DFT results

compound  symmetry  system  method  nearest-neighbour distance of Be in the bulk, charge state -2 [Å]  Löwdin partial charge of Be in the bulk for the -2 charge state [e]
SiC  P6_3mc  Be substituting for Si at the C-core basal-plane 90° Shockley partial, 4H polytype, Burgers vector 1/3⟨1-100⟩, line along ⟨11-20⟩, glide plane (0001), core structure: glide set, with the double-period reconstruction, one defect per 12.3 Å of line  DFT (r2SCAN)  1.90  1.51